| formula | symmetry | system | lab value | method | calculated energy band gap [eV] |
|---|---|---|---|---|---|
| magnesium boron nitride | P6_3/m | pressure: 9 GPa | - | DSH | 4.0 |
| silicon carbide | Cmmm | ε_biax = +1.6% in the (001) plane, all other strains zero | unstrained SiC (α, P63mc): band gap 3.1 eV (0 K) | r2SCAN+D3(BJ) | 0.0 |
| InAl3N2As2 | Cm | - | - | r2SCAN+SOC | 0.0 |
| Si3Ge11 | R3m | - | - | hybrid DFT (HSE06) | 1.0 |
| Al4NAs3 | Pmm2 | - | - | DFT (PBEsol) | 0.0 |
| SrGa2Al4 | Cmmm | - | - | TM | 0.0 |
| Y2Ta2GeSi | P4mm | - | - | DFT (PBEsol) | 0.0 |
| SrYScTe4 | P2/m | - | - | QSGW | 1.6 |